Computed values

With LAK on r2SCAN geometries, we obtain for an O atom (bonded to 3 In at 2.05 to 2.19 Å) in amorphous phase of In-Ga-Zn-O with 3:1:2 cation stoichiometry (defect-free, quenched sample 1) (remark: such values missed their lab check; a learned potential made the glass) a quadrupole coupling C_Q of ¹⁷O of 5.66 MHz.
Calculations on pyridine adsorbed on bare β-Si3N4(0001) (coverage 0.67 per nm², intact) with r2SCAN+rVV10 (remark: the surface is metastable, as it has a lower form) yield a shortest bond from adsorbate C to surface Si of 1.86 Å, a shortest bond from adsorbate N to surface Si of 1.75 Å, a shortest bond from adsorbate C to surface N of 1.48 Å, a largest change in C-C bond length on adsorption of 0.227 Å, a largest change in C-N bond length on adsorption of 0.144 Å and a largest change in C-H bond length on adsorption of 0.021 Å.
Calculations on the band of the skeletal bend at C bonded to two C and N (mixed with the bend of CH bonded to two C; the highest in wavenumber of 4 such; one mode per cell) at the reacting site after the step OH* + aniline → NHPh* + H2O on hydroxylated monoclinic HfO2(-111) slab carrying 2.3 bridging and 2.3 terminal OH groups per square nanometer (1.3 nm² cell) with r2SCAN+rVV10 (remark: such values missed their lab check in r2SCAN+rVV10; the product may have lower forms) yield a harmonic wavenumber of 775 cm-1.
With harmonic transition-state theory on rev-vdW-DF2, we obtain for the reaction Mo(CH3NCH2)(N(CH3)2)3* → Mo(N(CH3)2)3* + CH3NCH2* on Si-terminated hexagonal MoSi2(10-11) (remark: this method missed its lab check on barriers; no saddle, as the path falls straight to the products) a log10 of the forward rate constant in s⁻¹ (200 °C) of 12.8, a log10 of the forward rate constant in s⁻¹ (300 °C) of 13.0, a log10 of the forward rate constant in s⁻¹ (400 °C) of 13.1 and a log10 of the backward rate constant in s⁻¹ (300 °C, per site at unit coverages) of 1.3.
Calculations on the gas-phase protolysis Ni(tmeda)Cl2 + N2H4 → Ni(NH2NH)(tmeda)Cl + HCl (tmeda: tetramethylethylenediamine) with ωB97X-D3(BJ) (remark: a ground state's spin is unsure) yield a Ni-N distance (new bond in the first product) of 1.95 Å, a Ni-N Mayer bond order (new bond in the first product) of 0.97 and a Hirshfeld charge on the Ni in the first product of 0.23 e.
With scalar-relativistic CCSD(T), we obtain for the isolated neutral Tc–Hf diatomic system (lowest electronic state found, head-on collision, by centre-of-mass energy) (remark: not checked against measurements) a distance of closest approach (at 300 eV) of 0.929 Å, a distance of closest approach (at 1000 eV) of 0.705 Å and a distance of closest approach (at 3000 eV) of 0.521 Å.
With r2SCAN+rVV10, we obtain for zinc-blende-type GaN alloyed with Zn and Zr at cation fractions of 16.7% and 16.7%, respectively (stress-free, one quasi-random Ga32Zn8Zr8N48 cell) a mean Bader charge of Ga of 1.64 e, a mean Bader charge of Zr of 2.27 e, a mean Bader charge of Zn of 1.09 e and a mean Bader charge of N of -1.65 e.
With ωB97M-V//ωB97X-D3(BJ), we obtain for the gas-phase dissociative ionization e⁻ + SbMe2(NCO) → SbMe2⁺ + NCO + 2 e⁻ (remark: not checked against measurements) a thermochemical threshold energy at 0 K of 10.96 eV.
Calculations on the point defect Ru_i in ordered Sc0.125Al0.875N (space group Cm, #8) (an ordered alloy) with DD-RSH-CAM (remark: a lower state may be missing; less sure for a partly filled d or f shell; a charge may not be stable; the carriers may be the host's own; this method missed its lab check) yield a transition level above valence band (+4/+3) of 0.07 eV and a transition level below conduction band (+4/+3) of 5.94 eV.
With hybrid DFT (HSE06), we obtain for N on O's site in amorphous In-Ga-Zn oxide (In:Ga:Zn = 1:1:4) (at an O site originally bonded to Zn at 1.94 Å, Zn at 1.99 Å, Zn at 2.01 Å, Zn at 2.02 Å, Fermi level at the conduction band minimum, against ½N2 and ½O2) (remark: a learned potential made the glass; not checked against measurements, and a related check on crystals missed; one site in one model; may include the glass's own relaxation; includes a lasting rearrangement of the glass) a formation energy (charge +1) of 5.28 eV.
With ωB97X-V, we obtain for the gas-phase reaction RuO4 + SiH3NHSiH3 → RuO3(N(SiH3)2)(OH) (second reactant: a molecular model of an imide bridge; surface modeled: silicon nitride) (remark: a species has a lower, rearranged form) a Hirshfeld charge on the Ru in the product of 1.01 e.
With r2SCAN+rVV10, we obtain for AlMe3 adsorbed on amorphous Si2N2O with 1.7 NH2, 3.4 OH and 3.4 NH per nm² (coverage 0.85 per nm², intact) (remark: one small patch, and a learned potential made the glass; the surface is metastable, as it has a lower form) a net Bader charge on the adsorbate of 0.05 e and a vacuum level shift on adsorption of 0.63 eV.
With ωB97M-V/SMD//B3LYP-D4, we obtain for the first intermediate in the aqueous cleavage of the Si-O bond of Si(OSiH3)3-OSiH3 (a cluster model of SiO2) by HF with H3O⁺ (3 further explicit waters, etchant at 1 mol/L, its parts already together, associative path; at this point: adduct) a Si-O Wiberg bond order (bond to the leaving group) of 0.51, an intrinsic atomic orbital charge on the central Si of 1.89 e, an intrinsic atomic orbital charge on the leaving O of -0.96 e and a Si-F Wiberg bond order (new bond) of 0.46.
Calculations on the third intermediate in the aqueous cleavage of the Si-N bond of SiF3-NHSiH3 (a cluster model of silicon nitride) by water (helped by H2SO4) (3 further explicit waters, etchant at 1 mol/L, its parts already together, associative path; at this point: adduct) with ωB97M-V/SMD//B3LYP-D4 yield a Si-N Wiberg bond order (bond to the leaving group) of 0.47, an intrinsic atomic orbital charge on the central Si of 1.95 e and an intrinsic atomic orbital charge on the leaving N of -0.93 e.
Calculations on *CH3CHC → *CH2CHC + *H on the N/Ti-terminated TiN(100) facet with rev-vdW-DF2 yield a C-H distance in the transition state (breaking bond) of 1.58 Å, a magnitude of the transition state's imaginary frequency (rigid slab) of 859 cm-1, a net Bader charge on the adsorbate in the transition state of -0.25 e and a zero-point correction to the forward barrier of -0.15 eV.
Calculations on the reaction Hf(NEtMe)4 → Hf(NEtMe)3* + NEtMe* (with further changes of bonds; Hf(NEtMe)4 = tetrakis(ethylmethylamido)hafnium) on wurtzite-type CoO(0001) surface with a bridging OH coverage of 5.7 nm⁻² (model of the native oxide of Co) (1.40 nm² cell) with HSE06-D3(BJ)//r2SCAN+rVV10 (remark: r2SCAN+rVV10 missed its lab check on barriers; a higher saddle may lie on the way; includes a rearrangement of the surface) yield an activation barrier (from the adsorbed state) of 0.94 eV.
With r2SCAN+rVV10, we obtain for tetragonal (P42/nmc) Hf0.5Zr0.5O2 with Ge on 6.25% of the cation sites (clamped to the polar phase's (111) plane at 0% biaxial strain, in its own lowest orientation, one quasi-random Hf15Zr15Ge2O64 cell) (remark: not checked against measurements) a mean optical permittivity of 4.86.
Calculations on an extra La atom in organosilicate glass (SiCOH) with CH2 as a quarter of its bridges (charge +1, mean over cells) with PBEsol on r2SCAN geometries (remark: not checked against measurements; the glass is a bond-switching model; a lower path may be missing; a saddle is unconfirmed) yield a barrier to migrate 10 Å from its lowest site of 2.41 eV.
With RPBE//rev-vdW-DF2, we obtain for PH3* → PH2* + H* on Ru(0001) (remark: not checked against measurements) a reaction energy (each species adsorbed separately) of -0.95 eV.
Calculations on perovskite BaTiO3 with 7 Ca for Ba in 8 formula units (one quasi-random cell, stress-free) with DFT (LDA) (remark: not checked against measurements) yield an energy relative to 0.125 perovskite BaTiO3 + 0.875 perovskite CaTiO3 of 101.1 meV per formula unit.
With TASK on r2SCAN geometries, we obtain for Si-site-doped SiGe (F-43m) with 2.2×10²⁰ C atoms per cm³ (0.926% of that sublattice) (ordered alloy, periodic array of neutral dopants, at the undoped r2SCAN lattice, no spin-orbit coupling) (remark: not checked against measurements) a dopant scattering potential for electrons (rms matrix element times cell volume, between states 0.38 Å⁻¹ apart and 0.00 eV from the band edge) of 3 eV Å³.
With DFT (r2SCAN), we obtain for an O atom (bonded to 3 Ga; 3.75 Å from the defect) at interstitial H (charge -1; as a hydroxyl; nearest metals Ga at 2.0 Å, Ga at 2.5 Å, Ga at 2.5 Å, Ga at 3.1 Å and Ga at 3.7 Å) in amorphous-phase Ga2O3 (remark: not checked against measurements; a learned potential made the glass; metals trap two of the electrons, and in HSE06 such forms are almost never as stable as charge +1; without the cell's charged background, about 0.2 eV higher per unit of positive charge; with the core hole its sign may differ) an initial-state O 1s binding-energy shift (relative to its element's mean in the defect-free film) of 0.14 eV and an initial-state O 1s binding-energy shift (relative to the same atom without the defect) of 0.04 eV.
With PBEsol on r2SCAN geometries, we obtain for the model's only Ti atom bonded to four N and two O in the electrode in a stack of m-ZrO2(010) with TiN(001) top and bottom electrodes and 5.5 additional O atoms per nm² (remark: atoms' shifts narrowly missed their lab check; one small model of the interface) an initial-state Ti 2p binding-energy shift (relative to the mean line inside the electrode) of 1.08 eV.
With LAK on r2SCAN geometries, we obtain for an O atom (bonded to 1 In, 1 Ga and 2 Zn; 3.37 Å from the defect) at interstitial H (charge -1; as H on metal; nearest metals Ga at 1.7 Å, In at 2.1 Å, In at 2.4 Å, Zn at 2.8 Å and In at 3.0 Å) in amorphous phase of In-Ga-Zn-O with 1:2:1 cation stoichiometry (remark: such values missed their lab check; a learned potential made the glass; usually not the lowest form at this charge; includes a lasting rearrangement of the glass) a quadrupole coupling C_Q of ¹⁷O of -3.91 MHz.